Formula & Symmetry & Case & Method & Workfunction [eV] \\
\hline
CsNb3Bi2Sb3 & P63/mmc & (0001) surface & r²SCAN+rVV10 & 2.4 \\
Ac1 La2 & P6/mmm & (21-30) surface plane & GGA-PBE & 3.0 \\
Hf1 Ta1 & Cmme & (001) surface plane & r²SCAN+rVV10 & 4.7 \\
La1 Re1 Si1 & P4/nmm & (001) surface plane & r²SCAN & 2.2 \\
N2 Sr1 & I4/mmm & (110) surface plane & r²SCAN+rVV10 & 1.9 \\
Ir1 Ni1 Y2 & Fm-3m & (110) surface plane, nonmagnetic calculation & r²SCAN & 3.3 \\
Ca1 Ge2 Sc1 & Pmmn & (001) surface plane & r²SCAN & 2.1 \\
Ru2 Sb1 Zr1 & I4/mmm & (100) surface plane & r²SCAN & 3.9 \\
rock-salt CdSe & - & (100) surface plane & r²SCAN & 5.2 \\
tetradymite-type Hf₂PTe₂ & - & (0001) surface plane & r²SCAN & 5.0 \\
Th2Au & I4/mcm & (101) surface & r²SCAN & 3.2 \\
Au1 Be2 Ir1 & Fm-3m & (110) surface plane & GGA-PBE & 5.3 \\
Cd1 La2 Ni2 & P4/mbm & (100) surface plane, nonmagnetic calculation & r²SCAN+rVV10 & 2.6 \\
Cd1 Pd1 & P4/mmm & (101) surface plane & GGA-PBE & 4.5 \\
RaBaPd2P2 & P21 & (100) surface & r²SCAN & 2.5 \\
As2 K1 Ni2 & I4/mmm & (001) surface plane, nonmagnetic calculation & r²SCAN & 1.1 \\
Ag2 K1 Si2 & I4/mmm & (101) surface plane & GGA-PBE & 2.7 \\
As9 Ga8 Zn1 & I-4m2 & (332) surface plane & r²SCAN & 5.4 \\
As1 Cu1 Mg1 & F-43m & (100) surface plane & r²SCAN & 3.8 \\
Ba1 Si1 Zn1 & P6₃/mmc & (0001) surface plane & GGA-PBE & 1.4 \\
La1 Ni1 Sn1 & Pnma & (211) surface plane, nonmagnetic calculation & r²SCAN & 3.5 \\
La3 Sb2 Y1 & P-4m2 & (001) surface plane & r²SCAN+rVV10 & 2.4 \\
half-Heusler YbPdBi & - & (100) surface plane & r²SCAN+rVV10 & 4.2 \\
LaPdSi3 & I4mm & (100) surface & r²SCAN & 3.7 \\
La2 N1 S1 & R-3m & (10-14) surface plane & r²SCAN & 1.9 \\
Al2 Ge2 Y1 & P-3m1 & (0001) surface plane & GGA-PBE & 4.1 \\
Ga4 Th3 & P-4m2 & (001) surface plane & GGA-PBE & 2.6 \\
Lu1 Te1 Zr1 & P4/nmm & (100) surface plane & r²SCAN+rVV10 & 3.5 \\
N2 Si2 Th1 & P-3m1 & (01-11) surface plane & r²SCAN & 3.1 \\
BaIr2P2 & I4/mmm & (001) surface & GGA-PBE & 1.6 \\
Mg1 Si2 Yb2 & P4/mbm & (201) surface plane & r²SCAN+rVV10 & 3.7 \\
Os1 Y2 & I4/mcm & (100) surface plane & GGA-PBE & 2.5 \\